Compound & Space group & Functional & Theoretical density [g/cm^3] & Average nearest-neighbor distance [Å] & Unit-cell parameter a [Å] & Lattice parameter c [Å] & Mean distance d$_{avg}$ of the 9 nearest atoms from the Sn site [Å] \\
\hline
Pd$_3$CuSn$_2$ & P4/mmm & r²SCAN & 10.38 & 2.762 & 3.320 & 9.003 & 2.819 \\